Computed values

- V_O near the a-SiO$_{2}$/a-InGaZnO$_{4}$ interface, distance from interface 1 into the amorphous InGaZnO$_{4}$: 6.4 Å: HSE06 (remark: one site in one model; one charge is only metastable; the defect moves or rebonds away from this site; a lower structure may be missing; this method missed its lab check) +2/+1 CTL referenced to the VBM of amorphous InGaZnO$_{4}$ 4.16 eV